Task: estimate the r²SCAN result for S substituting for Si at the (111) twin boundary in MnP-type NiSi (one solute atom per 1.14 nm²) (remark: not checked against measurements).
Answer: segregation energy from a substitutional site in bulk NiSi (negative if bound) (most stable site) -0.56 eV